sodium cerium manganese sulfide (Na4Ce3MnS8) [R-3m, no. 166] / DFT (r2SCAN) / plasma energy 0.15 eV / root-mean-square Fermi velocity 0.13 ×10⁵ m/s / resistivity–mean free path product (ρλ) 373 ×10⁻¹⁶ Ω m² / lowest Drude plasma frequency 0.04 eV / maximum plasma energy ħω_p 0.18 eV / product of resistivity and electron mean free path along the most favourable axis 263 ×10⁻¹⁶ Ω m²